Task: estimate the r2SCAN on HSE06 geometries result for the As_Si–P_Si pair in alpha-quartz O2Si (P3_221) (charge -1, spin 1/2, about C1 symmetry, nucleus: O with 2 Si at 1.61 to 1.64 Å, 3.19 Å from the atom with the most spin) (remark: this charge is never the stable one; in a test radical the isotropic part was over 25% off the all-electron value).
Answer: ¹⁷O isotropic hyperfine coupling constant -11.3 MHz and anisotropic ¹⁷O hyperfine coupling constant b (A∥ = a + 2b) -3.92 MHz

Q: What does hybrid DFT (HSE06) give for Si on Hf's site next to interstitial O in monoclinic HfO2 (P21/c) (charge -1, spin 1/2, about C1 symmetry, nucleus: O with 1 Si at 1.63 Å and 1 Hf at 2.23 Å, part of the defect, 1.98 Å from the atom with the most spin) (remark: this charge is never the stable one)?
A: The ¹⁷O isotropic hyperfine coupling constant is -92.5 MHz, the anisotropic ¹⁷O hyperfine coupling constant b (A∥ = a + 2b) is -79.0 MHz, the ¹⁷O quadrupole coupling constant is -6.53 MHz, the asymmetry parameter η is 0.71, the integrated spin magnetization in the atom's Voronoi volume is 0.464 electrons and the s contribution to the site's PAW-sphere spin magnetisation is 0.014 electrons.